DFT results

| formula | space group | system | method | remark | result |
|---|---|---|---|---|---|
| rhombohedral InMg$_2$O$_6$Ta | R3, #146 | - | r2SCAN meta-GGA | - | hole–LO-phonon Fröhlich coupling α$_h$ 4.20; E$_{bind}$ of the hole polaron 348 meV; hole polaron effective mass 7.6 mₑ |
| tetragonal CoPt$_2$Rh | P4mm, #99 | - | r2SCAN+SOC | - | cobalt orbital moment m$_{orb}$ for S ∥ c 0.073 μ_B; rhodium orbital moment m$_{orb}$ for S ∥ c 0.057 μ_B; Co orbital moment for magnetization along the a axis 0.074 μ_B; Rh orbital moment for magnetization along the a axis 0.058 μ_B |
| monoclinic F$_3$OW | C2/m, #12 | - | r2SCAN+U+rVV10 shifted to the HSE06 gap | - | direct absorption coefficient at 589 nm 27 per μm |
| orthorhombic La$_3$Ni$_2$O$_8$Ra | Amm2, #38 | - | r2SCAN+U shifted to the HSE06 gap | - | n at 589 nm 1.74 |
| trigonal Br$_6$InPbTm | P$\bar{3}$1c, #163 | - | HSE06 hybrid DFT | 4f levels left out | calculated band gap with SOC 3.10 eV; calculated spin-orbit-corrected direct band-gap energy 3.12 eV |
| orthorhombic FeScZr$_2$ | Immm, #71 | - | r2SCAN meta-GGA | - | largest spin-wave velocity 65 km s⁻¹; minimum magnon velocity v$_{min}$ 37 km s⁻¹ |
| trigonal AuLaMgP$_2$ | P3m1, #156 | - | r2SCAN+SOC | The undoped crystal's own electrons and holes change the coefficient by 10 μV/K or more up to 10¹⁸ per cm³ at 600 K and up to 10¹⁹ at 900 K, and the second set's often at heavier doping and lower temperature too. Those values hang on the gap, and on giving electrons and holes the same relaxation time. r2SCAN usually makes a gap too narrow. HSE06 gives these bands a gap of 0.81 eV | intrinsic Seebeck coefficient at 900 K 7 uV/K |
| tetragonal GaNi$_9$Zn$_2$ | P4/mmm, #123 | - | r2SCAN+SOC | - | anisotropy constant K -0.081 MJ/m³; magnetocrystalline anisotropy energy -0.0074 meV per magnetic atom |
| hexagonal FeLa$_6$Te$_2$ | P$\bar{6}$2m, #189 | - | r2SCAN+SOC | - | anisotropy constant K 0.070 MJ/m³; magnetocrystalline anisotropy energy 0.12 meV per magnetic atom |
| rhombohedral Ba$_2$NF(0001) on top of rhombohedral Sb$_2$TeSe$_2$(0001) | - | - | r2SCAN+rVV10 | - | interface dipole potential step ΔV -1.44 eV |
| rhombohedral Ba$_4$CoO$_{12}$Os$_2$ | R$\bar{3}$m, #166 | - | r2SCAN+U | - | magnitude of the Os quadrupole coupling constant 149 MHz; highest Os NQR frequency 74.6 MHz |
| NaPuWMoO8 | I-4 | - | r2SCAN meta-GGA | - | Pu magnetic moment 4.43 μ_B; Mo magnetic moment 0.03 μ_B |
| orthorhombic MgP$_2$ | Cmce, #64 | - | HSE06+SOC | - | undoped conductivity σ divided by scattering time τ at 600 K 9.9e-06 ×10¹⁸ per Ω m s |
| monoclinic MnS$_2$Sc$_2$Se$_2$ | Cm, #8 | - | r2SCAN+SOC | - | anisotropy constant K 0.051 MJ/m³; magnetocrystalline anisotropy energy 0.048 meV per magnetic atom |
| LaFeO3 | Imma | - | r2SCAN+SOC | - | anisotropy constant K 0.10 MJ/m³; magnetocrystalline anisotropy energy 0.040 meV per magnetic atom |
| monoclinic O$_6$SbScSr$_2$ | P2$_1$/c, #14 | Sb vacancy (VSb) | DD-RSH-CAM | further charges may be stable | (−/5−) level relative to the valence band maximum 3.29 eV; (−/5−) level's depth below the conduction band minimum 4.05 eV |